Task: estimate the DFT-r2SCAN result for the point defect Li(i) in orthorhombic Zr6O2N (Pnnm, orthorhombic).
Answer: M_tot(host cell + one Li atom) − M_tot(host cell) 0.00 μ_B